Computed values

optB88-vdW//r²SCAN+rVV10 predicts that the reaction [C5HF6O2]* + HfCp(NMe2)3 → NMe2* + [C5HF6O2]Hf(C5H5)(NMe2)2 (HfCp(NMe2)3 = (cyclopentadienyl)tris(dimethylamido)hafnium) at a full inhibitor layer of hexafluoroacetylacetone (enol) (bound by Hhfac + NH2* → C5HO2F6* + NH3; 1.7 per nm²), less one molecule per cell, on amorphous Si3N4 with 4.3 NH2 and 4.3 NH per nm² (1.16 nm² cell) (remark: not checked against measurements; its edge-sharing tetrahedra may be unusually reactive; one patch of a glass that a learned potential made; other bonds change too; the slab has a lower form) has a reaction energy from the separated reactants to the adsorbed products of -1.80 eV and a reaction energy from the separated reactants to the separated products of -0.59 eV.
r²SCAN on r²SCAN+rVV10 geometries gives a C atom (in C8H19MoN2O; bonded to N and 3 C; one of 2 alike) of the adsorbed product of the step O-Mo(NtBu)2(NMe2)* + H2O → O-Mo(NtBu)2(OH)* + HNMe2 (earlier: Mo(NtBu)2(NMe2)2 binds at O-H and loses NMe2 as HNMe2) on SiO2(101) (α-cristobalite, single SiOH: 4.9 nm⁻²) (adsorbate coverage of 0.61 per nm²) (remark: the product may have lower forms) an initial-state Bader charge of C (no core hole) of 0.47 e, a Bader charge on core-ionised C, counting the hole's positive charge of -0.68 e, a Bader electrons gained by the adsorbate upon core-hole creation (overestimates the charge transfer) of 0.11 and a CLS_max − CLS_min for C 1s over like atoms (initial state) of 0.28 eV.
DFT-PBEsol gives the band of the bend of NH bonded to three Al (2 modes per cell) at the reacting site after the step N-H* + Hf(NEtMe)4 → N-Hf(NEtMe)3* + HNEtMe on AlN(10-10) fully covered with Al–NH2 and N–H groups (one adsorbate per top-layer Al or N) (0.9 nm² supercell) (remark: not checked against measurements; the product may have lower forms) an integrated IR absorption intensity per cell, polarised along the surface normal of 0.6 km/mol.
DFT-r2SCAN predicts that Zn at the Σ11 (113)[1-10] symmetric tilt grain boundary in fcc Ir (substituting for Ir, 1.17 solute atoms per nm²) has a shortest Zn-Ir contact of 2.55 Å, a net atomic charge of the Zn solute from Bader analysis of 0.67 e and a Δδ_n (normal expansion, relative to clean GB) of -0.01 Å.
harmonic transition-state theory on rev-vdW-DF2 predicts that the reaction TiCl2* + H* → TiCl* + HCl* on Si/Ti-terminated C54-TiSi2(131) (axes a < b < c) (remark: this method missed its lab check on barriers; freeing the products takes more than this barrier; the saddle is mainly another motion than the bond's breaking; a reactant or product has no intact minimum) has a common logarithm of the rate constant of the forward reaction in s⁻¹ per site, at 200 °C and unit coverages of -17.2, a common logarithm of the rate constant of the forward reaction in s⁻¹ per site, at 300 °C and unit coverages of -11.8 and a common logarithm of the rate constant of the forward reaction in s⁻¹ per site, at 400 °C and unit coverages of -7.9.
RPBE on rescaled r²SCAN geometries predicts that Ti on one Al site paired with S displaced from the center of a second, vacant Al site in aluminum (Fm-3m, no. 225) (supercell of 108 sites, pair distance 4.29 Å, ideal sites 3.99 Å apart, no shared host neighbours, S with 3 neighbouring Al) (remark: the same calculation in r2SCAN missed its lab check on indium's pairs in Cu and Ag; takes r2SCAN's k-mesh correction, which is too large for this functional; may include binding to the vacancy beside S; the interaction reaches far, so further shells and periodic images may matter) has a binding energy (positive for attraction) of 0.183 eV.
DFT-r2SCAN predicts that an O atom (bonded to 2 In and 1 Zn; 1.65 Å from the defect) at interstitial H (charge +1; as a hydroxyl; nearest metals Zn at 2.5 Å, In at 2.7 Å, In at 2.7 Å, In at 2.7 Å and Zn at 2.9 Å) in amorphous InGaZnO_x (In/Ga/Zn molar ratio 2/1/3) (remark: such values missed their lab check; a learned potential made the glass; includes a lasting rearrangement of the glass) has a nuclear quadrupole coupling constant C_Q of ¹⁷O of -3.87 MHz and a quadrupolar asymmetry parameter η_Q of 0.89.
CCSD(T)//PBE0-D3(BJ) gives the gas-phase reaction InMe2Ph → InMe2 + Ph (remark: not checked against measurements) a BDE at 298 K of 314.6 kJ mol⁻¹.
ωB97M-V//ωB97X-D3(BJ) predicts that the gas-phase dissociation BCl3(NCMe)⁻ → BCl3⁻ + MeCN (NCMe: acetonitrile) (remark: not checked against measurements) has an energy of dissociation at 0 K of 1.20 eV.
r²SCAN+rVV10 gives polar orthorhombic (Pca21) Hf0.5Zr0.5O2 with Sc on 3.12% of the cation sites and P on 3.12% of the cation sites (stress-free, one quasi-random Hf15Zr15ScPO64 cell) a density (ρ) of 7.953 g cm⁻³ and an effective polar-mode frequency of 306 cm-1.
LDA on r²SCAN+rVV10 geometries gives a vacant O site at the 180° domain wall lying in the (100) plane of the polar o-phase (Pca2₁) of HfO2 (with the tetragonal pattern reversed and the polar layers in register, charge 0, defect at (0.25, 0.25, 0.25) of the non-polar parent's cell, 4-fold O site, one defect per 51 Å² of wall, wall moving with oxygen crossing the cation plane) (remark: not checked against measurements) an E_b (wall step through the defect, easier direction) of 0.083 eV, an E_b (wall step through the defect, harder direction) of 0.256 eV, an overall barrier to wall passage through the defect, lower-barrier direction of 0.256 eV, an overall energy barrier for the domain wall to pass the defect, harder direction of 0.257 eV and an activation energy for motion of an equal area of pristine domain wall of 0.124 eV.
transition-state theory on HSE06-D3(BJ)//r²SCAN+rVV10 with a ωB97M-V cluster correction gives the etch step (*C)3SiH + CF3(g) → (*C)3Si• + CHF3(g) (CF3• taking H) on H-terminated 4H-SiC(0001) (one H per surface Si atom) (0.98 nm² supercell) (remark: r2SCAN+rVV10 missed its lab check on barriers; on the hexagonally stacked one of this polytype's two terraces; semilocal DFT tends to lower or remove radicals' barriers) a decadic logarithm of the barrier-crossing frequency per vacant site in s⁻¹ from the gas at 1 Torr and 25 °C of 1.3, a decadic logarithm of the barrier-crossing frequency per vacant site in s⁻¹ from the gas at 1 Torr and 250 °C of 1.8, a decadic logarithm of the barrier-crossing frequency per vacant site in s⁻¹ from the gas at 1 Torr and 600 °C of 2.4, a common logarithm of the rate coefficient in s⁻¹ for crossing the barrier from the adsorbed state at 25 °C of 9.6 and a common logarithm of the rate coefficient in s⁻¹ for crossing the barrier from the adsorbed state at 250 °C of 10.8.
rev-vdW-DF2//r²SCAN+rVV10 gives the reaction PH2C(CH3)3(g) → PHC(CH3)3* + H* (dissociative adsorption) at the two atoms of one dimer (bare As and bare As) on clean GaAs(001)-c(4×4)β (the dimer is the middle one of its block, 1.28 nm² cell) (remark: not checked against measurements) an adsorption energy prior to reaction, negative for binding of -0.46 eV and a reaction energy at the most stable site found, from separated reactants to product of -0.33 eV.
optB86b-vdW on r²SCAN geometries predicts that Co_C in tantalum carbide (Fm-3m, no. 225) (element-rich limits at μ_i = μ_i(pure element) or where a vacancy formation energy reaches zero, other compounds neglected) (remark: not checked against measurements) has a defect formation energy of dissolved Co, Ta-rich chemical potentials, bulk Co reference of 2.19 eV and a defect formation energy of dissolved Co, C-rich chemical potentials, bulk Co reference of 2.79 eV.
HSE06 on r²SCAN geometries gives an O atom (neighbours In at 2.11 Å (which has 5 O), In at 2.12 Å (6 O), In at 2.14 Å (6 O); 2.59 Å from the defect) at interstitial H (charge -1; as H on metal; nearest metals Zn at 1.8 Å, In at 2.0 Å, In at 2.1 Å, Zn at 3.2 Å and In at 3.3 Å) in amorphous InGaZnO_x (In/Ga/Zn molar ratio 10/1/1) (remark: such values missed their lab check; a learned potential made the glass; usually not the lowest form at this charge) a nuclear quadrupole coupling constant C_Q of ¹⁷O of 3.26 MHz and a quadrupolar asymmetry parameter η_Q of 0.69.
DFT-HSE06 predicts that Fe_Al in alpha-aluminum oxide (R-3c, no. 167) (charge -2, spin 3/2, about C3 symmetry, nucleus: Al with 6 O at 1.89 to 1.93 Å, 2.77 Å from the atom with the most spin) has a quadrupole coupling constant C_Q(²⁷Al) of 1.39 MHz, an electric field gradient asymmetry parameter of 0.00, a Voronoi atomic spin population ρ of 0.002 electrons and a p-orbital spin population in the atom's PAW sphere of -0.001 electrons.